DFT results

* Tl2O(0001) with a MgI2(0001) overlayer: r2SCAN+rVV10 with HSE06 band edges valence offset (film less substrate) -1.62 eV, conduction offset (film less substrate) 1.56 eV
* trigonal GeO2(10-11) with a CdO(100) overlayer: r2SCAN+rVV10 with HSE06 band edges valence offset (film less substrate) 2.18 eV, conduction offset (film less substrate) -2.38 eV
* ZrSe2(0001) with an AlAsO4(0001) overlayer: r2SCAN+rVV10 with HSE06 band edges valence offset (film less substrate) -2.89 eV, conduction offset (film less substrate) 2.50 eV
* BaGeO3(001) with a SnS2(0001) overlayer: r2SCAN+rVV10 with HSE06 band edges valence offset (film less substrate) -0.359 eV, conduction offset (film less substrate) -3.58 eV
* Ca2SnO4(010) with a cubic CuI(110) overlayer: r2SCAN+rVV10 with HSE06 band edges valence offset (film less substrate) 2.42 eV, conduction offset (film less substrate) 0.497 eV
* BaTe(100) with a RbBr(100) overlayer, coincidence cell 2: r2SCAN+rVV10 with HSE06 band edges valence offset (film less substrate) -2.32 eV, conduction offset (film less substrate) 0.994 eV
* AlGa3N4(010) [wurtzite (11-20)] with a CaF2(111) overlayer: r2SCAN+rVV10 with HSE06 band edges valence offset (film less substrate) -4.14 eV, conduction offset (film less substrate) 1.62 eV
* CuGaS2(110) with a ZnCl2(010) overlayer: r2SCAN+rVV10 with HSE06 band edges valence offset (film less substrate) -2.67 eV, conduction offset (film less substrate) 0.712 eV
* MgO(100) with a CdZnTe2(001) [zincblende (100)] overlayer: r2SCAN+rVV10 with HSE06 band edges valence offset (film less substrate) 2.25 eV, conduction offset (film less substrate) -2.91 eV
* CuGaSe2(110) with a RbNdO2(10-14) overlayer: r2SCAN+rVV10 with HSE06 band edges (remark: 4f levels left out) valence offset (film less substrate) -1.30 eV, conduction offset (film less substrate) 2.12 eV
* Fm-3m CaF2(111) on Fddd Ag2SO4(001): r2SCAN+rVV10 with HSE06 band edges valence offset (film less substrate) -3.01 eV, conduction offset (film less substrate) 3.32 eV
* Fm-3m K2S(111) on R-3c LaAlO3(0001): r2SCAN+rVV10 with HSE06 band edges valence offset (film less substrate) 2.41 eV, conduction offset (film less substrate) 0.522 eV